Computed values

w-aluminum nitride, Ti dopant on an Al site paired with a Li dopant on an Al site, charge -1, atom: N with 1 Ti at 1.83 Å, 2 Al at 1.86 Å and 1 Li at 2.12 Å, 1.8 Å from the defect by HSE06 ΔSCF on r²SCAN geometries (remark: such values missed their lab check) -> binding-energy shift of the N 1s photoemission peak from its position in the defect-free material -0.88 eV
wurtzite GaN in P63mc, Be on Ga's site next to In on Ga's site, charge -1, atom: N with 1 Be at 1.78 Å, 2 Ga at 1.92 to 1.93 Å and 1 In at 2.09 Å, 1.8 Å from the defect by r²SCAN ΔSCF (remark: such values missed their lab check) -> binding-energy shift of the N 1s photoemission peak from its position in the defect-free material -0.98 eV, N 1s initial-state CLS vs. defect-free bulk -0.97 eV, screening contribution to the N 1s binding-energy shift with respect to the pristine crystal -0.01 eV
Al0.25Ga0.75N grown pseudomorphically on GaN(0001), N atom (bonded to 1 Al at 1.90 Å and 3 Ga at 1.94 to 1.98 Å; 3.2 Å from the defect's centre; 6.0 Å into the Al0.25Ga0.75N from the interface at the Ga face (0001) of GaN) at an N vacancy (charge +1; 6.1 Å into the Al0.25Ga0.75N from the interface at the Ga face (0001) of GaN) in a stack by HSE06 ΔSCF (remark: atoms' shifts narrowly missed their lab check; one small model of the interface; the alloy is an ordered stand-in; includes this model's interface dipole) -> N 1s core-level shift relative to the mean binding energy inside defect-free GaN 0.31 eV
bare (0001) β-Si3N4, N atom (in C8H21N2Si; bonded to 2 C and Si) of reacted SiH2(NEt2)2 (split into C8H21N2Si (on N and Si) and H (on Si)), adsorbed at a surface density of 0.67 × 10¹⁴ per cm² by r²SCAN ΔSCF on r²SCAN+rVV10 geometries (remark: not checked against measurements; the surface is metastable, as it has a lower form; other products may be lower) -> N 1s chemical shift of binding energy relative to N bonded to 2 C and Si in free-molecule SiH2(NEt2)2 1.06 eV, initial-state part of the N 1s shift (relative to N bonded to 2 C and Si in gaseous SiH2(NEt2)2) 2.28 eV, final-state (screening) part of the N 1s shift (relative to N bonded to 2 C and Si in gaseous SiH2(NEt2)2) -1.22 eV
α-cristobalite SiO2(101) with 2.4 OSiMe3 and 2.4 OH per nm², N atom (in a molecule with no bond to the surface; bonded to C and W; one of 2 alike) of intact adsorbed W(NtBu)2(NMe2)2, coverage 0.61 per nm² by r²SCAN ΔSCF on r²SCAN+rVV10 geometries (remark: not checked against measurements; one of several forms of this termination) -> core-level N 1s binding-energy shift (relative to N bonded to C and W in gaseous W(NtBu)2(NMe2)2) -0.76 eV, initial-state part of the N 1s shift (relative to N bonded to C and W in gaseous W(NtBu)2(NMe2)2) -0.18 eV, final-state (screening) part of the N 1s shift (relative to N bonded to C and W in gaseous W(NtBu)2(NMe2)2) -0.58 eV
slab of GaN with Si3N4-covered polar faces, N atom (bonded to 2 Si at 1.73 to 1.74 Å and 1 Ga at 1.88 Å; 0.0 Å from the defect's centre; 1.1 Å into the amorphous Si3N4 from the interface at the Ga face (0001) of GaN) at an N dangling bond (backed by two Si and one Ga) (charge -1; 1.1 Å into the amorphous Si3N4 from the interface at the Ga face (0001) of GaN) in a stack by r²SCAN ΔSCF on HSE06 geometries (remark: atoms' shifts narrowly missed their lab check; one small model of the interface) -> N 1s chemical shift relative to the same atom in the absence of the defect -2.29 eV
aminated m-HfO2(001) with 3.8 bridging NH2/nm² and 3.8 bridging OH/nm², N atom (bonded to 3 H, and to Hf of the surface; donating an H bond to O) of intact adsorbed NH3, adsorbed at a surface density of 0.95 × 10¹⁴ per cm² by HSE06 ΔSCF on r²SCAN+rVV10 geometries (remark: not checked against measurements; the surface is metastable, as it has a lower form) -> N 1s BE shift from N with 3 bonded H neighbors in NH3 vapor -0.45 eV
hydroxyl-terminated hexagonal La2O3(0001) with a surface OH density of 10.0 nm⁻², N atom (in C7H12NOZr; bonded to 2 C and Zr; accepting an H bond from O) of the adsorbed product of the step O-Zr(C5H5)(NMe2)2* + H2O → O-Zr(C5H5)(NMe2)(OH)* + HNMe2 (earlier: ZrCp(NMe2)3 binds at O-H and loses NMe2 as HNMe2), adsorbed at a surface density of 0.83 × 10¹⁴ per cm² by HSE06 ΔSCF on r²SCAN+rVV10 geometries (remark: not checked against measurements; one of several forms of this termination; the surface is metastable, as it has a lower form; the product may have lower forms; a little less sure, as it converged slowly) -> N 1s BE shift relative to the average over 3 N atoms with 2 C and one Zr neighbor in free ZrCp(NMe2)3 molecules -1.88 eV